r2SCAN predicts that CaY<sub>2</sub>Zr<sub>3</sub>N<sub>6</sub> (calcium yttrium zirconium nitride) [#12] has a reflectivity (450 nm) of 18 %, a reflectivity (550 nm) of 5 %, a reflectivity (633 nm) of 19 % and a reflectivity (650 nm) of 34 %.
r2SCAN gives Zr<sub>4</sub>SnC<sub>2</sub>Bi [#187] a reflectivity (450 nm) of 45 %, a reflectivity (550 nm) of 50 %, a reflectivity (633 nm) of 48 % and a reflectivity (650 nm) of 49 %.
r2SCAN gives Ca<sub>2</sub>Ni<sub>4</sub>ZnP<sub>3</sub> (calcium nickel zinc phosphide) [#115] a reflectivity (450 nm) of 42 %, a reflectivity (550 nm) of 55 %, a reflectivity (633 nm) of 54 % and a reflectivity (650 nm) of 55 %.
r2SCAN gives intermetallic La<sub>3</sub>PdGa<sub>10</sub> [#47] a reflectivity (450 nm) of 53 %, a reflectivity (550 nm) of 54 %, a reflectivity (633 nm) of 56 % and a reflectivity (650 nm) of 57 %.
r2SCAN predicts that intermetallic TaSn<sub>2</sub> [#140] has a reflectivity (450 nm) of 49 %, a reflectivity (550 nm) of 48 %, a reflectivity (633 nm) of 50 % and a reflectivity (650 nm) of 51 %.
r2SCAN gives TiPd8Sb2 [Immm] a reflectivity (450 nm) of 58 %, a reflectivity (550 nm) of 61 %, a reflectivity (633 nm) of 62 % and a reflectivity (650 nm) of 63 %.
r2SCAN predicts that intermetallic SrAu<sub>4</sub>Bi [#216] has a reflectivity (450 nm) of 57 %, a reflectivity (550 nm) of 57 %, a reflectivity (633 nm) of 52 % and a reflectivity (650 nm) of 54 %.
r2SCAN gives SrMo2Ge2C [P4/mmm] a reflectivity (450 nm) of 44 %, a reflectivity (550 nm) of 50 %, a reflectivity (633 nm) of 52 % and a reflectivity (650 nm) of 53 %.
r2SCAN gives intermetallic TiIrCuZn [#119] a reflectivity (450 nm) of 51 %, a reflectivity (550 nm) of 58 %, a reflectivity (633 nm) of 56 % and a reflectivity (650 nm) of 57 %.
r2SCAN gives intermetallic Y<sub>2</sub>Rh [#62] a reflectivity (450 nm) of 50 %, a reflectivity (550 nm) of 48 %, a reflectivity (633 nm) of 46 % and a reflectivity (650 nm) of 48 %.
r2SCAN gives Ca<sub>2</sub>IrPd<sub>3</sub>Ge<sub>4</sub> (calcium iridium palladium germanide) [#115] a reflectivity (450 nm) of 47 %, a reflectivity (550 nm) of 63 %, a reflectivity (633 nm) of 60 % and a reflectivity (650 nm) of 60 %.
r2SCAN predicts that SrMg4Pt2 [P42/mnm] has a reflectivity (450 nm) of 57 %, a reflectivity (550 nm) of 67 %, a reflectivity (633 nm) of 68 % and a reflectivity (650 nm) of 69 %.
r2SCAN gives Ba3AgBi2O9 [P-3m1] a reflectivity (450 nm) of 24 %, a reflectivity (550 nm) of 23 %, a reflectivity (633 nm) of 24 % and a reflectivity (650 nm) of 24 %.
r2SCAN predicts that La<sub>2</sub>IrPdP<sub>2</sub> (lanthanum iridium palladium phosphide) [#187] has a reflectivity (450 nm) of 39 %, a reflectivity (550 nm) of 34 %, a reflectivity (633 nm) of 41 % and a reflectivity (650 nm) of 41 %.
r2SCAN predicts that Ca<sub>2</sub>MgIr<sub>4</sub>Ge<sub>3</sub> (calcium magnesium iridium germanide) [#115] has a reflectivity (450 nm) of 53 %, a reflectivity (550 nm) of 54 %, a reflectivity (633 nm) of 52 % and a reflectivity (650 nm) of 52 %.
r2SCAN predicts that intermetallic La<sub>5</sub>ZnGa<sub>4</sub> [#123] has a reflectivity (450 nm) of 62 %, a reflectivity (550 nm) of 63 %, a reflectivity (633 nm) of 58 % and a reflectivity (650 nm) of 59 %.
r2SCAN predicts that ThReB<sub>4</sub> (thorium rhenium boride) [#65] has a reflectivity (450 nm) of 42 %, a reflectivity (550 nm) of 41 %, a reflectivity (633 nm) of 44 % and a reflectivity (650 nm) of 44 %.
r2SCAN predicts that LaNiSn [C2/m] has a reflectivity (450 nm) of 43 %, a reflectivity (550 nm) of 47 %, a reflectivity (633 nm) of 46 % and a reflectivity (650 nm) of 46 %.
r2SCAN predicts that TaNbGaC (tantalum niobium gallium carbide) [#186] has a reflectivity (450 nm) of 48 %, a reflectivity (550 nm) of 46 %, a reflectivity (633 nm) of 47 % and a reflectivity (650 nm) of 47 %.
r2SCAN gives HfNiRh2 [P4/mmm] a reflectivity (450 nm) of 59 %, a reflectivity (550 nm) of 51 %, a reflectivity (633 nm) of 45 % and a reflectivity (650 nm) of 44 %.
r2SCAN gives La2NiAu3Ge4 [P-4m2] a reflectivity (450 nm) of 47 %, a reflectivity (550 nm) of 53 %, a reflectivity (633 nm) of 55 % and a reflectivity (650 nm) of 55 %.
r2SCAN predicts that Mg8NiZn2 [C2/m] has a reflectivity (450 nm) of 79 %, a reflectivity (550 nm) of 79 %, a reflectivity (633 nm) of 78 % and a reflectivity (650 nm) of 78 %.
r2SCAN predicts that intermetallic MnRh<sub>4</sub>Ga<sub>3</sub> [#166] has a reflectivity (450 nm) of 47 %, a reflectivity (550 nm) of 49 %, a reflectivity (633 nm) of 48 % and a reflectivity (650 nm) of 48 %.
r2SCAN gives Ca<sub>3</sub>NiGe<sub>3</sub> (calcium nickel germanide) [#12] a reflectivity (450 nm) of 44 %, a reflectivity (550 nm) of 42 %, a reflectivity (633 nm) of 42 % and a reflectivity (650 nm) of 41 %.